Simulation summary

Sr2ZnO3 (space group C2/c)
functional: r2SCAN
Zn 3d PDOS per atom integrated over occupied states: 9.9
band center ε_3d − E_VBM of occupied Zn states: -4.82 eV
O 2p PDOS per atom integrated over occupied states: 5.4
band center ε_2p − E_VBM of occupied O states: -1.66 eV

ordered Ni₃Ge₀.₂₅Si₀.₇₅ (space group P4/mmm, No. 123)
functional: r2SCAN
Ni 3d PDOS per atom integrated over occupied states: 8.9
Ni 3d-band center vs. EF (occupied states): -2.14 eV
Ge 4s PDOS per atom integrated over occupied states: 1.5
Ge 4s-band center vs. EF (occupied states): -9.84 eV
Ge 4p PDOS per atom integrated over occupied states: 3.0
Ge 4p-band center vs. EF (occupied states): -5.03 eV